First-principles data

V7Al (space group Cmmm) by r2SCAN meta-GGA => V/N 13 Å3/atom